DFT results

[r2SCAN with HSE06 band edges] ordered Mg0.25Zn0.75Se (No. 215), point defect Nb_Mg, chemically ordered alloy (remark: such peaks were too low in GaN): peak emission energy E_em for electron capture at charge +2 (if radiative) = 1.62 eV
[r2SCAN with HSE06 band edges] ordered In0.25Al0.75As (No. 215), point defect Sn_In, chemically ordered alloy (remark: such peaks were too low in GaN; this method missed its lab check on levels): luminescence band maximum for radiative capture of a hole by the defect with charge 0 = 1.83 eV
[r2SCAN with HSE06 band edges + a polaron self-interaction correction] BN (F-43m), Sc on B's site (remark: such peaks were too low in GaN): peak emission energy E_em for electron capture at charge +1 (if radiative) = 5.01 eV
[r2SCAN+rVV10 with HSE06 band edges] ordered Mg0.5Zn0.5Se (No. 115), point defect Ni_Zn, chemically ordered alloy (remark: such peaks were too low in GaN; this method missed its lab check on levels): luminescence band maximum for radiative capture of a hole by the defect with charge -1 = 2.06 eV
[r2SCAN with HSE06 band edges] ceria (CeO2), Ag on Ce's site (remark: a charge may not be stable; such peaks were too low in GaN): luminescence band maximum for radiative capture of a hole by the defect with charge -2 = 0.99 eV
[r2SCAN with HSE06 band edges] rhombohedral yttrium oxyfluoride, point defect Ag_i (remark: a lower state may be missing; such peaks were too low in GaN): luminescence band maximum for radiative capture of a hole by the defect with charge -1 = 3.73 eV
[r2SCAN with HSE06 band edges + a polaron self-interaction correction] zircon (ZrSiO4), point defect Sr_Zr (remark: a charge may not be stable; such peaks were too low in GaN): peak emission energy E_em for electron capture at charge -1 (if radiative) = 4.00 eV